First-principles data

Ba2ReO4 (space group I4/mmm); r²SCAN+rVV10; energy of formation: -2.56 eV per atom